DFT results

Crystal & Symmetry & Functional & ρλ along the worst axis [×10⁻¹⁶ Ω m²] \\
\hline
La2Pt4CuGe3 & P-4m2 & DFT (r2SCAN) & 45.6 \\